Calculated properties

| Compound | Case | Functional | Remark | Result |
|---|---|---|---|---|
| solid Fe(C10H14O2)(CO)3 (C10H14O2 has SMILES CCCC(=O)OC1=CC=CCC1) | 4 formula units per primitive cell of the P21/c molecular crystal | r2SCAN-D4//rev-vdW-DF2 | the same calculation in rev-vdW-DF2 missed its lab check on differences between like compounds | static sublimation energy without vibrational contributions 101.3 kJ/mol; sublimation enthalpy ΔH_sub at 298 K 96.0 kJ/mol; van der Waals (D4) contribution to the static-lattice sublimation energy 62.1 kJ/mol |
| solid Lu(C10H10F7O2)3(phen) (C10H10F7O2 has SMILES CC(C)(C)C(=O)C=C([O-])C(F)(F)C(F)(F)C(F)(F)F) | molecular crystal, space group P21/c, Z = 4 in the primitive cell, hypothetical structure based on the Dy analogue | rev-vdW-DF2 | this method missed its lab check on differences between like compounds; this functional's sublimation energies depend on the pseudopotentials | static sublimation energy without vibrational contributions 196.2 kJ/mol; latent heat of sublimation at 298 K, estimated by subtracting 2RT from the static energy 191.2 kJ/mol; negative of the intermolecular contribution to the lattice energy (−U_inter) 218.2 kJ/mol; energy change upon gas-phase geometry optimization of a molecule extracted from the crystal -22.0 kJ/mol |
| the sublimation 1/2 Al2(C6H15OSi)4H2(s) → AlC12H31O2Si2(g) (C6H15OSi has SMILES CC(C)(C)[Si](C)(C)[O-]) | molecular crystal, space group Pbcn, 4 formula units per primitive cell | rev-vdW-DF2 | this method missed its lab check on differences between like compounds; this functional's sublimation energies depend on the pseudopotentials | static sublimation energy without vibrational contributions 208.4 kJ/mol; latent heat of sublimation at 298 K, estimated by subtracting 2RT from the static energy 203.4 kJ/mol |
| sublimation of solid HgI₂ to gaseous HgI₂ | layered, space group P42/nmc, Z = 2 per primitive cell | rev-vdW-DF2 | this method missed its lab check on differences between like compounds; the volume may be wrong, to judge by measurements; this functional's sublimation energies depend on the pseudopotentials | static sublimation energy without vibrational contributions 89.5 kJ/mol; sublimation enthalpy ΔH_sub at 298 K 85.8 kJ/mol |
| bulk solid Sc(C₁₇H₂₉)(C₈H₈) | molecular crystal, space group P21/c, Z = 4 in the primitive cell, hypothetical structure based on the Y analogue | rev-vdW-DF2 | this method missed its lab check on differences between like compounds; this functional's sublimation energies depend on the pseudopotentials | static sublimation energy without vibrational contributions 132.7 kJ/mol; latent heat of sublimation at 298 K, estimated by subtracting 2RT from the static energy 127.8 kJ/mol; negative of the intermolecular contribution to the lattice energy (−U_inter) 136.9 kJ/mol; energy change upon gas-phase geometry optimization of a molecule extracted from the crystal -4.2 kJ/mol |
| sublimation 1/2 Li2(C11H25N2Si)2(s) → LiC11H25N2Si(g) (C11H25N2Si has SMILES CC(C)[N-][Si](C)(C)CN1CCCCC1) | 2 formula units per primitive cell of the C2/c molecular crystal | rev-vdW-DF2 | this method missed its lab check on differences between like compounds; this functional's sublimation energies depend on the pseudopotentials | static sublimation energy without vibrational contributions 169.8 kJ/mol; latent heat of sublimation at 298 K, estimated by subtracting 2RT from the static energy 164.9 kJ/mol |
| sublimation 1/2 Hf2(acac)2(OiPr)6(s) → HfC14H28O5(g) | hypothetical molecular crystal isostructural with the Zr analogue, space group P-1, 1 f.u. per primitive cell | rev-vdW-DF2 | this method missed its lab check on differences between like compounds; this functional's sublimation energies depend on the pseudopotentials | static sublimation energy without vibrational contributions 181.8 kJ/mol; sublimation enthalpy ΔH_sub at 298 K 177.9 kJ/mol |
| solid Os(C20H28) (C20H28 has SMILES CC(C)(C)C([c-]1cccc1)C([c-]1cccc1)C(C)(C)C) | molecular crystal, space group Pbca, 8 formula units per primitive cell, hypothetical packing copied from the Ru analogue | PBE0-D4//rev-vdW-DF2 | the same calculation in rev-vdW-DF2 missed its lab check on differences between like compounds | static sublimation energy without vibrational contributions 111.5 kJ/mol; latent heat of sublimation at 298 K, estimated by subtracting 2RT from the static energy 106.5 kJ/mol; van der Waals (D4) contribution to the static-lattice sublimation energy 123.4 kJ/mol |
| solid C6H17BClN (SMILES CC[N+]([BH2-]Cl)(CC)CC) | molecular crystal, space group P21, 2 formula units per primitive cell | PBE0-D4//rev-vdW-DF2 | the same calculation in rev-vdW-DF2 missed its lab check on differences between like compounds | static sublimation energy without vibrational contributions 87.7 kJ/mol; sublimation enthalpy ΔH_sub at 298 K 82.6 kJ/mol; van der Waals (D4) contribution to the static-lattice sublimation energy 73.6 kJ/mol |
| solid Os(C5Me5)H5 | molecular crystal, P21212, Z = 4 (primitive cell) | r2SCAN+rVV10//rev-vdW-DF2 | the same calculation in rev-vdW-DF2 missed its lab check on differences between like compounds | static sublimation energy without vibrational contributions 96.3 kJ/mol; sublimation enthalpy ΔH_sub at 298 K 90.7 kJ/mol |
| solid Co(C12H28NP2Se2)2 (C12H28NP2Se2 has SMILES CC(C)P(=[Se])(N=P([Se-])(C(C)C)C(C)C)C(C)C) | 2 formula units per primitive cell of the P-1 molecular crystal | r2SCAN-D4//rev-vdW-DF2 | the same calculation in rev-vdW-DF2 missed its lab check on differences between like compounds | static sublimation energy without vibrational contributions 185.9 kJ/mol; latent heat of sublimation at 298 K, estimated by subtracting 2RT from the static energy 180.9 kJ/mol; van der Waals (D4) contribution to the static-lattice sublimation energy 130.8 kJ/mol |
| the sublimation 1/2 Sr2(iPr-guan)4(s) → SrC18H40N6(g) | molecular crystal, space group P-1, 2 formula units per primitive cell | r2SCAN+rVV10//rev-vdW-DF2 | the same calculation in rev-vdW-DF2 missed its lab check on differences between like compounds | static sublimation energy without vibrational contributions 214.9 kJ/mol; latent heat of sublimation at 298 K, estimated by subtracting 2RT from the static energy 210.0 kJ/mol |
| solid C24H54Ge3O3 (SMILES C[C](C)(C)[Ge]1([C](C)(C)C)[O][Ge]([C](C)(C)C)([C](C)(C)C)[O][Ge]([C](C)(C)C)([C](C)(C)C)[O]1) | molecular crystal, space group R-3c, Z = 2 in the primitive cell, hypothetical structure based on the Si analogue | r2SCAN-D4//rev-vdW-DF2 | the same calculation in rev-vdW-DF2 missed its lab check on differences between like compounds | static sublimation energy without vibrational contributions 135.4 kJ/mol; latent heat of sublimation at 298 K, estimated by subtracting 2RT from the static energy 130.4 kJ/mol; van der Waals (D4) contribution to the static-lattice sublimation energy 98.5 kJ/mol |
| solid Dy(bipy)(hfac)3 | type: molecular crystal, space group: P21/c, Z (primitive): 8, model: ordered (actual crystal disordered) | r2SCAN+rVV10//rev-vdW-DF2 | the same calculation in rev-vdW-DF2 missed its lab check on differences between like compounds | static sublimation energy without vibrational contributions 196.7 kJ/mol; latent heat of sublimation at 298 K, estimated by subtracting 2RT from the static energy 191.7 kJ/mol |
| solid Al2Cu2(OiPr)10 | molecular crystal, space group P21/c, 2 formula units per primitive cell, an ordered model of a disordered crystal | rev-vdW-DF2 | this method missed its lab check on differences between like compounds; this functional's sublimation energies depend on the pseudopotentials | static sublimation energy without vibrational contributions 196.4 kJ/mol; latent heat of sublimation at 298 K, estimated by subtracting 2RT from the static energy 191.5 kJ/mol; negative of the intermolecular contribution to the lattice energy (−U_inter) 213.8 kJ/mol; energy change upon gas-phase geometry optimization of a molecule extracted from the crystal -17.4 kJ/mol |
| solid Os(C5Me5)(C10H11) (C10H11 has SMILES [CH2-]C(C)=Cc1ccccc1) | molecular crystal, space group P21/c, Z = 4 in the primitive cell, hypothetical structure based on the Ru analogue | rev-vdW-DF2 | this method missed its lab check on differences between like compounds; this functional's sublimation energies depend on the pseudopotentials | static sublimation energy without vibrational contributions 121.1 kJ/mol; latent heat of sublimation at 298 K, estimated by subtracting 2RT from the static energy 116.1 kJ/mol; negative of the intermolecular contribution to the lattice energy (−U_inter) 123.6 kJ/mol; energy change upon gas-phase geometry optimization of a molecule extracted from the crystal -2.5 kJ/mol |
| sublimation Ti2(iPr-amd)2Cl6(s) → Ti2(iPr-amd)2Cl6(g) | 2 formula units per primitive cell of the P21/c molecular crystal | PBE0-D4//rev-vdW-DF2 | the same calculation in rev-vdW-DF2 missed its lab check on differences between like compounds | static sublimation energy without vibrational contributions 161.0 kJ/mol; sublimation enthalpy ΔH_sub at 298 K 157.9 kJ/mol; van der Waals (D4) contribution to the static-lattice sublimation energy 156.5 kJ/mol |
| solid Pb(C12H28NP2Se2)2 (C12H28NP2Se2 has SMILES CC(C)P(=[Se])(N=P([Se-])(C(C)C)C(C)C)C(C)C) | 4 formula units per primitive cell of the C2/c molecular crystal | rev-vdW-DF2 | this method missed its lab check on differences between like compounds; this functional's sublimation energies depend on the pseudopotentials | static sublimation energy without vibrational contributions 227.6 kJ/mol; latent heat of sublimation at 298 K, estimated by subtracting 2RT from the static energy 222.6 kJ/mol; negative of the intermolecular contribution to the lattice energy (−U_inter) 246.7 kJ/mol; energy change upon gas-phase geometry optimization of a molecule extracted from the crystal -19.2 kJ/mol |
| solid Hf(C6H6NO)2(OiPr)2 (C6H6NO has SMILES Cc1cccc([O-])n1) | molecular crystal, space group P21/c, Z = 8 in the primitive cell, hypothetical structure based on the Ti analogue | PBE0-D4//rev-vdW-DF2 | the same calculation in rev-vdW-DF2 missed its lab check on differences between like compounds | static sublimation energy without vibrational contributions 120.1 kJ/mol; latent heat of sublimation at 298 K, estimated by subtracting 2RT from the static energy 115.1 kJ/mol; van der Waals (D4) contribution to the static-lattice sublimation energy 126.1 kJ/mol |
| solid Os(cod)(C7H7F) (C7H7F has SMILES Cc1ccc(F)cc1) | hypothetical molecular crystal isostructural with the Ru analogue, space group P21/c, 4 f.u. per primitive cell, ordered approximation to a disordered crystal | r2SCAN+rVV10//rev-vdW-DF2 | the same calculation in rev-vdW-DF2 missed its lab check on differences between like compounds | static sublimation energy without vibrational contributions 122.2 kJ/mol; sublimation enthalpy ΔH_sub at 298 K 116.9 kJ/mol |
| sublimation Cu4(C6H6F9O3P)4(O2CCF3)4(s) → Cu4(C6H6F9O3P)4(O2CCF3)4(g) (C6H6F9O3P has SMILES FC(F)(F)COP(OCC(F)(F)F)OCC(F)(F)F) | type: molecular crystal, space group: C2/c, Z (primitive): 2, model: ordered (actual crystal disordered) | r2SCAN-D4//rev-vdW-DF2 | the same calculation in rev-vdW-DF2 missed its lab check on differences between like compounds | static sublimation energy without vibrational contributions 205.7 kJ/mol; latent heat of sublimation at 298 K, estimated by subtracting 2RT from the static energy 200.8 kJ/mol; van der Waals (D4) contribution to the static-lattice sublimation energy 132.7 kJ/mol |
| sublimation Al3(C5Me5)3H6(s) → Al3(C5Me5)3H6(g) | molecular crystal (Pna21, 4 f.u. per primitive cell) | PBE0-D4//rev-vdW-DF2 | the same calculation in rev-vdW-DF2 missed its lab check on differences between like compounds | static sublimation energy without vibrational contributions 138.3 kJ/mol; latent heat of sublimation at 298 K, estimated by subtracting 2RT from the static energy 133.3 kJ/mol; van der Waals (D4) contribution to the static-lattice sublimation energy 169.4 kJ/mol |
| solid Zr(C5H5)2(CH6B)Cl (CH6B has SMILES [BH3-]C) | molecular crystal, space group P21/c, 8 formula units per primitive cell | r2SCAN+rVV10//rev-vdW-DF2 | the same calculation in rev-vdW-DF2 missed its lab check on differences between like compounds | static sublimation energy without vibrational contributions 119.3 kJ/mol; latent heat of sublimation at 298 K, estimated by subtracting 2RT from the static energy 114.3 kJ/mol |
| solid Sn(C5H8NS2)(tBu)2Cl (C5H8NS2 has SMILES S=C([S-])N1CCCC1) | type: molecular crystal, space group: P21/c, Z (primitive): 8, model: ordered (actual crystal disordered) | r2SCAN-D4//rev-vdW-DF2 | the same calculation in rev-vdW-DF2 missed its lab check on differences between like compounds | static sublimation energy without vibrational contributions 121.1 kJ/mol; latent heat of sublimation at 298 K, estimated by subtracting 2RT from the static energy 116.1 kJ/mol; van der Waals (D4) contribution to the static-lattice sublimation energy 75.7 kJ/mol |
| solid Ti(C6H6NO)2(OtBu)2 (C6H6NO has SMILES [O-]Cc1ccccn1) | 8 formula units per primitive cell of the P21/c molecular crystal | r2SCAN-D4//rev-vdW-DF2 | the same calculation in rev-vdW-DF2 missed its lab check on differences between like compounds | static sublimation energy without vibrational contributions 138.7 kJ/mol; latent heat of sublimation at 298 K, estimated by subtracting 2RT from the static energy 133.7 kJ/mol; van der Waals (D4) contribution to the static-lattice sublimation energy 84.6 kJ/mol |
| solid Ti(C11H19N2)3(C4H6N3) (C11H19N2 has SMILES CC(C)(C)c1cc(C(C)(C)C)[n-]n1, C4H6N3 has SMILES Cc1n[n-]c(C)n1) | molecular crystal, space group P21/c, 4 formula units per primitive cell, an ordered model of a disordered crystal | rev-vdW-DF2 | this method missed its lab check on differences between like compounds; this functional's sublimation energies depend on the pseudopotentials | static sublimation energy without vibrational contributions 188.1 kJ/mol; latent heat of sublimation at 298 K, estimated by subtracting 2RT from the static energy 183.2 kJ/mol; negative of the intermolecular contribution to the lattice energy (−U_inter) 206.0 kJ/mol; energy change upon gas-phase geometry optimization of a molecule extracted from the crystal -17.9 kJ/mol |
| solid Dy(thd)3(bipy) | 2 formula units per primitive cell of the P-1 molecular crystal | r2SCAN+rVV10//rev-vdW-DF2 | the same calculation in rev-vdW-DF2 missed its lab check on differences between like compounds | static sublimation energy without vibrational contributions 215.4 kJ/mol; sublimation enthalpy ΔH_sub at 298 K 211.1 kJ/mol |
| solid Gd(C5H4SiMe3)3 (C5H4SiMe3 has SMILES C[Si](C)(C)c1cc[cH-]c1) | crystalline molecular solid, Pbca phase, Z = 8 per primitive cell | r2SCAN-D4//rev-vdW-DF2 | the same calculation in rev-vdW-DF2 missed its lab check on differences between like compounds | static sublimation energy without vibrational contributions 133.1 kJ/mol; latent heat of sublimation at 298 K, estimated by subtracting 2RT from the static energy 128.2 kJ/mol; van der Waals (D4) contribution to the static-lattice sublimation energy 97.1 kJ/mol |
| solid Pb(C14H24P)2 (C14H24P has SMILES Cc1c(C(C)(C)C)[p-]c(C(C)(C)C)c1C) | molecular crystal, space group P21/c, 4 formula units per primitive cell | rev-vdW-DF2 | this method missed its lab check on differences between like compounds; this functional's sublimation energies depend on the pseudopotentials | static sublimation energy without vibrational contributions 156.2 kJ/mol; latent heat of sublimation at 298 K, estimated by subtracting 2RT from the static energy 151.2 kJ/mol; negative of the intermolecular contribution to the lattice energy (−U_inter) 164.4 kJ/mol; energy change upon gas-phase geometry optimization of a molecule extracted from the crystal -8.2 kJ/mol |
| solid Fe(C7H3N2)(C5H5) (C7H3N2 has SMILES N#CC1=CC=CC1=C=[N-]) | molecular crystal, space group P21/m, 2 formula units per primitive cell | r2SCAN-D4//rev-vdW-DF2 | the same calculation in rev-vdW-DF2 missed its lab check on differences between like compounds | static sublimation energy without vibrational contributions 111.9 kJ/mol; sublimation enthalpy ΔH_sub at 298 K 106.2 kJ/mol; van der Waals (D4) contribution to the static-lattice sublimation energy 55.0 kJ/mol |
| solid Er(C5H4SiMe3)3 (C5H4SiMe3 has SMILES C[Si](C)(C)c1cc[cH-]c1) | molecular crystal, space group Pbca, 8 formula units per primitive cell, an ordered model of a disordered crystal | PBE0-D4//rev-vdW-DF2 | the same calculation in rev-vdW-DF2 missed its lab check on differences between like compounds | static sublimation energy without vibrational contributions 132.5 kJ/mol; latent heat of sublimation at 298 K, estimated by subtracting 2RT from the static energy 127.5 kJ/mol; van der Waals (D4) contribution to the static-lattice sublimation energy 154.7 kJ/mol |
| solid Co(C8H15N2O)2 (C8H15N2O has SMILES CC([O-])=C(C)N=NC(C)(C)C) | molecular crystal, P21212, Z = 6 (primitive cell) | r2SCAN-D4//rev-vdW-DF2 | the same calculation in rev-vdW-DF2 missed its lab check on differences between like compounds | static sublimation energy without vibrational contributions 116.2 kJ/mol; latent heat of sublimation at 298 K, estimated by subtracting 2RT from the static energy 111.2 kJ/mol; van der Waals (D4) contribution to the static-lattice sublimation energy 80.0 kJ/mol |